Q: What does DFT-PBE give for GeSi5N8 [Pm] (+2% uniaxial strain along [100])?
A: The cell volume per atom is 11 Å^3/atom.

Task: estimate the DFT-PBE result for Al5AuCu4 [C2/m, #12].
Answer: ΔHf -0.3 eV/atom